Simulation summary

KBiO2 [R-3m, rhombohedral], keeping the RbBiO2 lattice
functional: PBEsol
average nearest-neighbor distance ⟨dNN⟩: 2.551 Å
mean distance d_avg of the 6 nearest atoms from the K site: 2.854 Å

TiSnS4 [Imma, orthorhombic], ε_[001] = +0.5%, uniaxial
functional: PBE
unit-cell parameter a: 6.973 Å
unit cell dimension b: 7.421 Å
lattice parameter c: 10.44 Å
crystallographic density Dx: 3.626 g cm⁻³
average nearest-neighbor distance ⟨dNN⟩: 2.482 Å
shortest Sn–neighbor distance in the first coordination shell: 2.571 Å

Cs2HBr [P4/mmm, tetragonal]
functional: PBE
crystallographic density Dx: 3.967 g cm⁻³
average nearest-neighbor distance ⟨dNN⟩: 3.569 Å
unit-cell parameter a: 4.160 Å
lattice parameter c: 8.389 Å
mean distance d_avg of the 8 nearest atoms from the H site: 3.523 Å

MgZn2O3 [P3m1, trigonal], at a pressure of 8 GPa
functional: PBEsol
CBM effective mass: 0.22 m_e

hcp La [P63/mmc], -1.6% biaxial strain in the (0001) plane
functional: r2SCAN
lowest zone-centre optic mode frequency (negative when imaginary): 28.27 cm-1

ScBN2 [Pmn2_1, orthorhombic]
functional: PW91
calculated lowest direct band-gap energy E_dir: 0.829 eV

SrCaRu2O6 [I-42m, tetragonal], +1.5% (100) biaxial strain
functional: PBE
magnetization M: 0.39 μB per atom

TaNbO4 [Pmmm, orthorhombic], ε_[010] = -2.4%, uniaxial
functional: r2SCAN
mean atomic volume: 11.7 Å^3/atom

Au2Cu2InSn [I4mm, tetragonal], +3.38% shear, axes [110] and [001]
functional: r2SCAN
density of states within about 0.2 eV of the Fermi energy: 0.290 states/eV per atom
strain energy: 2.388 meV/atom
τ: 1.234 GPa

NiAs-type molybdenum mononitride [P6_3/mmc, hexagonal], +1.5% (0001) biaxial strain
functional: SevenNet-0 (machine-learned potential)
strain energy: 7.931 meV/atom
mean in-plane stress σ∥ (positive = tensile): 8.316 GPa

YSi2TaO8 [I-4m2, tetragonal]
functional: HSEsol
calculated lowest direct band-gap energy E_dir: 5.378 eV

Fe5Co4Mn [P4/mmm, tetragonal]
functional: PBE
crystallographic density Dx: 8.268 g cm⁻³
average nearest-neighbor distance ⟨dNN⟩: 2.455 Å
unit-cell parameter a: 2.837 Å
lattice parameter c: 14.22 Å
mean distance d_avg of the 8 nearest atoms from the Mn site: 2.451 Å